Simulation summary

compound & space group & case & method & remark & result \\
\hline
cubic Y$_3$KF$_{10}$ & - & interstitial Y & r2SCAN with HSE06 band edges & - & zero-phonon line energy E$_{ZPL}$ for capture of a hole by the defect with charge +2 6.47 eV; E$_{rel}$ (h⁺ capture at q = +2) 1.32 eV; mean phonon energy E$_{ph}$ for capture of a hole by the +2 charge state 46 meV; Huang–Rhys factor (lower bound) for hole capture in the +2 charge state 28.4; classical activation barrier to radiationless hole capture at a centre of charge +2 5.06 eV; PL peak position for radiative hole capture by the +2 charge state 5.16 eV \\
low quartz (silica) & - & Al replacing Si paired with B replacing Si & hybrid DFT (HSE06) & - & pair binding energy (energy cost of separating the pair) for Fermi level in the middle of the gap -1.12 eV; pair binding energy (energy cost of separating the pair) for Fermi level at the conduction band minimum -1.12 eV \\
ScSnTaO6(100) surface & P42nm & 3 O termination above ScSnTa, from the bulk band edges & hybrid DFT (HSE06) & - & ionization potential (IP) 8.9 eV \\
chalcopyrite zinc germanium phosphide & - & Al replacing Zn & r2SCAN with HSE06 band edges & further charges may be stable & donor level (0/+1) above E$_v$ 1.85 eV; donor level (0/+1) below E$_c$ 0.03 eV \\
(010)-oriented Pt$_3$FeV$_2$ surface & Cmmm, orthorhombic & terminated by VPt over FePt & DFT (r2SCAN) & - & change in distance of the outermost V atoms from the slab midplane on relaxation 0.03 Å; change in distance of the outermost Pt atoms from the slab midplane on relaxation -0.05 Å \\
(001)-oriented ZnCd$_2$Hg$_2$Se$_5$ surface & I$\bar{4}$m2, tetragonal & terminated by half a plane of Hg over Se and Cd, from the bulk band edges & hybrid DFT (HSE06) & - & ionization potential (IP) 5.7 eV \\
Sn$_2$HgMgP$_4$ & I$\bar{4}$, tetragonal & Mg vacancy, growth conditions giving the lowest defect formation energy & r2SCAN+rVV10 with HSE06 band edges & further charges may be stable & formation energy (charge +3, Fermi level at VBM) 1.50 eV; formation energy (charge +2, Fermi level at VBM) 1.02 eV; formation energy (charge +1, Fermi level at VBM) 1.51 eV; formation energy (charge 0, Fermi level at VBM) 2.21 eV; formation energy (charge -2, Fermi level at VBM) 3.56 eV \\
AlMgYSe$_4$ & Imma, orthorhombic & Li replacing Mg & DD-RSH-CAM & further charges may be stable & acceptor level (−1/0) above E$_v$ 0.45 eV; acceptor level (−1/0) below E$_c$ 1.30 eV \\